Computed values

formula & system & method & shortest distance from the molecule's H to an inhibitor's H [Å] & height of the precursor's Ru above the undisturbed layer's top heavy atom [Å] & net Bader charge of the adsorbed molecule [e] \\
\hline
clean (111) facet of Cu & tricarbonyl(trimethylenemethane)ruthenium adsorbed on a full inhibitor layer of imidazole (bound by imidazole → C3H3N2* + ½ H2; 6.1 per nm²), 1.48 nm² supercell & r2SCAN+rVV10 & 2.25 & 3.7 & -0.02 \\